Simulation summary

LaNi4Pd (space group Cmmm) | r2SCAN | bulk modulus: 144 GPa
tetragonal GaZn₂AuBa (space group I4mm, no. 107) | r2SCAN | bulk modulus: 60 GPa
hexagonal InCu₅ (space group P6̄2m, no. 189) | r2SCAN | bulk modulus: 135 GPa
cubic GaRhCoSc (space group F4̄3m, no. 216) | r2SCAN | bulk modulus: 144 GPa
orthorhombic GaNb₆Ti (space group Amm2, no. 38) | r2SCAN | bulk modulus: 159 GPa
rhombohedral Pt₄B (space group R3̄m, no. 166) | r2SCAN | bulk modulus: 244 GPa
tetragonal AuNb₂Hf₂ (space group I4/mmm, no. 139) | r2SCAN | bulk modulus: 153 GPa
tetragonal Al₂AgIr₂NiTi₂ (space group P4̄m2, no. 115) | r2SCAN | bulk modulus: 196 GPa